Task: estimate the MACE-MPA-0 (machine-learned potential) result for Y$_2$TaNbO$_8$ (#5) ((010) plane strained biaxially by +1.5%).
Answer: E$_{strain}$ 5.360 meV/atom and average in-plane stress (σ$_{xx}$ + σ$_{yy}$)/2 (tensile > 0) 4.390 GPa